First-principles data

At the PBEsol ΔSCF on r2SCAN+rVV10 geometries level, a surface Al atom (bonded to F and 4 O, and to C of the adsorbate; 1.8 Å below the adsorbate-free surface's top heavy atom) beside intact adsorbed CF2 on F/a-Al2O3 at 7.2 F atoms nm⁻² (0.90 nm⁻² coverage) (remark: its lab check passed, but had no case like this; one small patch, and a learned potential made the glass; the surface is metastable, as it has a lower form; at best metastable, as a reacted form is lower) shows an Al 2p3/2 CLS relative to the substrate component of 0.52 eV.
According to r2SCAN+rVV10, the band of the Hf-Cl stretch of Cl bonded to Hf (one mode per cell) at the reacting site after the step O-H* + O-HfCl3* → (O)2HfCl2* + HCl (earlier: HfCl4 binds at O-H and loses Cl as HCl) on HfO2 (amorphous, surface OH: 6.7 nm⁻²) (slab model with a cell area of 1.2 nm²) (remark: one small patch, and a learned potential made the glass; the product may have lower forms; less sure, as it couples to atoms that were held) has a contribution of the assigned motion to the band of 75 %.
At the r2SCAN+rVV10 level, the band of the O-C stretch of CH2 bonded to C and O (mixed with the skeletal bend at CH2 bonded to C and O; rock of CH2 bonded to C and O; the lower in wavenumber of 2 such; one mode per cell) at the reacting site after the step O-HfCl3* + glycol → O-HfCl2(OCH2CH2OH)* + HCl (earlier: HfCl4 binds at O-H and loses Cl as HCl) on hydroxylated α-cristobalite SiO2(101) (single silanols, 4.9 OH/nm²) (slab model with a cell area of 1.6 nm²) (remark: the product may have lower forms) shows an average length of the stretching bonds of 1.450 Å, a longitudinal interatomic force constant (Cartesian IFC) of the bond of 16.7 eV/Å² and a contribution of the assigned motion to the band of 33 %.
According to PBE0-D3(BJ)//ωB97X-D3(BJ), gaseous Ni(SiH3)(dmap) (dmap: 1-dimethylamino-2-propoxide) (remark: the singlet is spin-contaminated, so the true gap may be twice this) has a singlet–triplet gap (E_S − E_T) of 35.4 kJ/mol.